Computed values

When cleavage on the (10-10) plane of SnS2 [P-3m1] (1T polytype, cut between atomic planes 1.06 Å apart, with S outermost on both sides) is calculated with optB88-vdW on rescaled r2SCAN+rVV10 geometries (remark: not checked against measurements), the relaxed cleavage energy (sum over both faces, 1×1 cell) is 1.069 J/m^2, the ideal work of separation W_sep to create two unrelaxed surfaces is 1.549 J/m^2 and the maximum of the rigid traction-separation curve, estimated at the opening of the r2SCAN+rVV10 maximum is 10.4 GPa.